1. H6VO3F3 (R3m): v2-sregTM (remark: doubtful) average electron effective mass 8.37 mₑ
2. orthorhombic Lu3Si5N9O (Pbcm): DFT (r2SCAN) average electron effective mass 0.82 mₑ
3. trigonal ZrHf4S6Se4 (P3m1), at 0.5 GPa: MVS average electron effective mass 0.66 mₑ
4. C26H17F2NO4 (P-1): DFT (LDA) (remark: doubtful) average electron effective mass 5.40 mₑ
5. F (R-3m), at 8 GPa: rVV10 (remark: doubtful: two programs disagree under rVV10) average electron effective mass 1.03 mₑ
6. monoclinic TiPbAs2O8 (C2/m): TASK (remark: doubtful) average electron effective mass 1.42 mₑ
7. C10H4Cl5NO2S (P-1), -3% uniaxial strain along [001]: r²SCAN+rVV10 (remark: doubtful) average electron effective mass 3.94 mₑ
8. cubic YCa2SbO6 (Fm-3m): SCAN+rVV10 average electron effective mass 0.37 mₑ
9. orthorhombic SnH3Br (Cmc2_1): DFT (LDA) average electron effective mass 0.34 mₑ
10. monoclinic Si3C4 (C2/m): DFT (r2SCAN) average electron effective mass 0.40 mₑ
11. orthorhombic OsC4O4 (Ibam): DFT (LDA) (remark: doubtful) average electron effective mass 1.88 mₑ
12. triclinic C18H24N2O4 (P-1), at 2 GPa: rVV10 (remark: doubtful) average electron effective mass 0.98 mₑ